Crystal; Symmetry; Case; Functional; Remark; Electron affinity [eV]
Cs2NiBr5; I4mm; (100) surface, 18.8 Å film; PBEsol; -; 5.50
NaMnCl3; R-3; (10-11) surface, 16.2 Å film; PBEsol; -; 3.42
(0001)-oriented bismuth trisulfide surface; R-3c, no. 167; 12.4 Å film; r²SCAN; -; 3.41
Rb4Au2O; C2/m; (010) surface, 4.3 Å film; r²SCAN+D3(BJ); -; 0.79
magnesium acetylide; -; thin (110)-oriented layer, about 14 Å thick; PBEsol; -; 4.20
(100)-oriented ordered Hg0.5Zn0.5Se surface; Pna21, no. 33; 3.6 Å film; HLE16; -; 4.88
MnSnS4; P2/m, no. 10; 2D slab, 1 layer; rVV10; -; 6.38
RbHS; R3m; (11-20) surface, 12.9 Å film; PBEsol; doubtful: this method may have relaxed the cell to another structure than the given one; 1.63
(010)-oriented MgMnBi2S4Cl2 surface; C2/m, no. 12; 5.7 Å film; HSE06; not the ground state; 4.17
CdZn2S2Te; P3m1; (11-20) surface, 4.1 Å film; WC; -; 3.10
(010)-oriented magnesium orthosilicate surface; Fddd, no. 70; 4.7 Å film; optB88-vdW; -; 3.89
(010)-oriented K2Li2ThS4 surface; C2/m, no. 12; 8.2 Å film; PBEsol; -; 2.80